DFT results

We ran DFT-r2SCAN on an O atom (bonded to 2 In, 1 Ga and 1 Zn; 3.01 Å from the defect) at an O vacancy holding one H (charge -1; as H on metal; the missing O was bonded to 1 Ga and 3 Zn; nearest metals Zn at 2.0 Å, Ga at 2.2 Å, Zn at 2.5 Å, Zn at 2.5 Å and Zn at 2.7 Å) in amorphous InGaZnO4 of low density (5.53 g/cm³) (remark: not checked against measurements; a learned potential made the glass; it may ionize in a larger cell; metals trap two of the electrons, and in HSE06 such forms are almost never as stable as charge +1; without the cell's charged background, about 0.2 eV higher per unit of positive charge; with the core hole its sign may differ) and found that its initial-state O 1s binding-energy shift (relative to its element's mean in the defect-free film) is 0.19 eV and its initial-state O 1s binding-energy shift (relative to the same atom without the defect) is 0.42 eV.
When the elementary step CH3NH2* → CH3NH* + H* at the N/Ti-terminated (100) surface of TiN is calculated with RPBE//rev-vdW-DF2, the activation barrier from the adsorbed reactant is 1.14 eV and the energy of the transition state relative to the gas-phase reactant is 0.78 eV.
When the gas-phase reaction Ti(nPr)(NMe2)3 → TiH(NMe2)3 + propene is calculated with PBE0-D3(BJ) (remark: not checked against measurements), the activation enthalpy at 298 K (one step) is 146.9 kJ/mol and the activation entropy at 298 K and 1 bar (one step) is -7 J/(mol K).
When Ce-doped antipolar orthorhombic Pbca HfO2 with 6.25% of the cation sites occupied by Ce (Hf30Ce2O64 SQS supercell, one configuration, matched to the polar phase's (001) plane at -1% biaxial strain, own lowest-energy orientation) is calculated with DFT-PBEsol (remark: not checked against measurements), the calculated band gap (counting any defect levels) is 2.3 eV.
We ran r2SCAN-D4//ωB97X-D3(BJ) on the reactant complex of the gas-phase insertion AlH(CH3)2 + SiCl2 → Al(SiHCl2)(CH3)2 (singlet) (remark: not checked against measurements) and found that its enthalpy at 298 K relative to the separated reactants is -80.3 kJ/mol.
We ran transition-state theory on rev-vdW-DF2//r2SCAN+rVV10 on MoOCl4 adsorbed on a full inhibitor layer of acetylacetone (enol) (bound by Hacac + OH* → C5H7O2* + H2O; 3.6 per nm²) on amorphous Al2O3 with 7.2 OH per nm² (1.11 nm² cell) (remark: not checked against measurements; one patch of a glass that a learned potential made; the adsorbed precursor is ionized, so this holds only at about one per cell; the slab has a lower form; with estimated vibrations) and found that its Arrhenius activation energy of molecular desorption (400 °C) is 0.64 eV, its log10 of the rate constant of molecular desorption in s⁻¹ (250 °C) is 10.4, its log10 of the rate constant of molecular desorption in s⁻¹ (400 °C) is 11.8 and its log10 of the rate constant of molecular desorption in s⁻¹ (550 °C) is 12.6.
When SiH2Cl2 on the Si-terminated (111) surface of NiSi2 is calculated with optB88-vdW//rev-vdW-DF2 (remark: the same calculation in rev-vdW-DF2 missed its lab check), the adsorption energy (negative if bound) is -0.45 eV and the formation energy (against HCl(g), SiH4(g) and H2(g)) is -2.09 eV.
We ran DFT-r2SCAN on NiAl (nickel monoaluminide) (Pm-3m) (under uniaxial strain perpendicular to (111), in-plane lattice parameters fixed) (remark: past the first instability in r2SCAN) and found that its strain energy (at 33% tensile strain) is 573.3 meV/atom and its strain energy (at 36% tensile strain) is 636.9 meV/atom.